First-principles data

Compound, Symmetry, Functional, Result
rhombohedral Sr-Ni-Zn compound Sr2Ni2Zn, "R-3m, rhombohedral", r2SCAN+rVV10, Ni NQCC (absolute value) 16.3 MHz; highest-frequency Ni NQR line 8.13 MHz; electric field gradient Vzz at Zn 7.88 ×10²¹ V/m²; electric field gradient asymmetry η at the zinc nucleus 0.00; Zn NQCC (absolute value) 23.3 MHz; highest-frequency Zn NQR line 6.98 MHz
orthorhombic CaTi2O2(PO4)2, "Fdd2, orthorhombic", r2SCAN, Ti NQCC (absolute value) 84.6 MHz; highest-frequency Ti NQR line 18.0 MHz; electric field gradient Vzz at P 1.20 ×10²¹ V/m²; electric field gradient asymmetry η at the phosphorus nucleus 0.20
Zn3In2Ga4, Fmmm, r2SCAN, Ga NQCC (absolute value) 17.3 MHz; highest-frequency Ga NQR line 9.32 MHz
triclinic Ge2VF8, "P-1, triclinic", r2SCAN+U+rVV10, V NQCC (absolute value) 1.24 MHz; highest-frequency V NQR line 0.253 MHz
trigonal calcium zinc cobalt fluoride (CaZnCoF6), "P-31c, trigonal", r2SCAN+U, Zn NQCC (absolute value) 3.96 MHz; highest-frequency Zn NQR line 1.19 MHz; electric field gradient Vzz at Co 9.76 ×10²¹ V/m²; electric field gradient asymmetry η at the cobalt nucleus 0.00; Co NQCC (absolute value) 99.1 MHz; highest-frequency Co NQR line 21.2 MHz
monoclinic magnesium copper germanide (Mg2Cu3Ge2), "C2/m, monoclinic", r2SCAN, Ge NQCC (absolute value) 28.7 MHz; highest-frequency Ge NQR line 4.68 MHz
orthorhombic Sr-Pd-Tl compound SrPdTl2, "Cmcm, orthorhombic", r2SCAN, Pd NQCC (absolute value) 79.1 MHz; highest-frequency Pd NQR line 23.7 MHz; electric field gradient Vzz at Tl 14.7 ×10²¹ V/m²; electric field gradient asymmetry η at the thallium nucleus 0.65
LiOH, P4/nmm, r2SCAN+rVV10, O NQCC (absolute value) 8.47 MHz; highest-frequency O NQR line 2.54 MHz; electric field gradient Vzz at H 4.68 ×10²¹ V/m²; electric field gradient asymmetry η at the hydrogen nucleus 0.00; H NQCC (absolute value) 0.324 MHz; highest-frequency H NQR line 0.243 MHz
C9H11ClN2O, P-1, r2SCAN+rVV10, Cl NQCC (absolute value) 1.65 MHz; highest-frequency Cl NQR line 0.950 MHz
monoclinic Ca4SbAsI2, "P2/m, monoclinic", r2SCAN+rVV10, As NQCC (absolute value) 25.3 MHz; highest-frequency As NQR line 13.6 MHz
monoclinic Ni-Pd-Cu compound Ni2PdCu5, "C2/m, monoclinic", r2SCAN, Pd NQCC (absolute value) 17.8 MHz; highest-frequency Pd NQR line 5.07 MHz
tetragonal barium strontium manganese oxide (BaSrMn2O5), "P4/mmm, tetragonal", r2SCAN+U, Sr NQCC (absolute value) 59.6 MHz; highest-frequency Sr NQR line 9.93 MHz; electric field gradient Vzz at Mn -4.78 ×10²¹ V/m²; electric field gradient asymmetry η at the manganese nucleus 0.00; Mn NQCC (absolute value) 38.2 MHz; highest-frequency Mn NQR line 11.5 MHz
orthorhombic Ba-Au-Al compound BaAu2Al, "Pnma, orthorhombic", r2SCAN, Al NQCC (absolute value) 4.21 MHz; highest-frequency Al NQR line 1.17 MHz
monoclinic scandium indium fluoride (ScIn2F5), "C2/c, monoclinic", r2SCAN, In NQCC (absolute value) 136 MHz; highest-frequency In NQR line 21.2 MHz
tetragonal Ba-Sc-Mg-Sn compound Ba2ScMg3Sn4, "P-4m2, tetragonal", r2SCAN, Sc NQCC (absolute value) 3.17 MHz; highest-frequency Sc NQR line 0.680 MHz
hexagonal barium molybdenum nitride (Ba3MoN3), "P63/m, hexagonal", r2SCAN+rVV10, Mo NQCC (absolute value) 16.1 MHz; highest-frequency Mo NQR line 4.82 MHz; electric field gradient Vzz at N 4.60 ×10²¹ V/m²; electric field gradient asymmetry η at the nitrogen nucleus 0.58; N NQCC (absolute value) 2.27 MHz; highest-frequency N NQR line 2.04 MHz
BiAs3, R-3m, r2SCAN+rVV10, As NQCC (absolute value) 57.9 MHz; highest-frequency As NQR line 32.9 MHz
monoclinic C5H12BaCl2O11P2, "C2/m, monoclinic", r2SCAN+rVV10, Cl NQCC (absolute value) 76.4 MHz; highest-frequency Cl NQR line 38.2 MHz
monoclinic RbLiNd2Mo4O16, "C2/c, monoclinic", r2SCAN, Li NQCC (absolute value) 0.149 MHz; highest-frequency Li NQR line 0.077 MHz
monoclinic Nb-Pd-Au compound NbPd2Au2, "C2/m, monoclinic", r2SCAN, Pd NQCC (absolute value) 68.0 MHz; highest-frequency Pd NQR line 20.1 MHz
SrCuAu, P-6m2, r2SCAN, Cu NQCC (absolute value) 28.2 MHz; highest-frequency Cu NQR line 14.1 MHz
rhombohedral La-Cu-Zn compound LaCu2Zn, "R3m, rhombohedral", r2SCAN, Zn NQCC (absolute value) 14.2 MHz; highest-frequency Zn NQR line 4.27 MHz
Be2CoCl6, C2/c, r2SCAN+U, Co NQCC (absolute value) 10.2 MHz; highest-frequency Co NQR line 2.13 MHz
orthorhombic barium copper manganese telluride (BaCuMnTe3), "Cmcm, orthorhombic", r2SCAN+rVV10, Cu NQCC (absolute value) 2.11 MHz; highest-frequency Cu NQR line 1.13 MHz; electric field gradient Vzz at Mn 1.42 ×10²¹ V/m²; electric field gradient asymmetry η at the manganese nucleus 0.32; Mn NQCC (absolute value) 11.3 MHz; highest-frequency Mn NQR line 3.33 MHz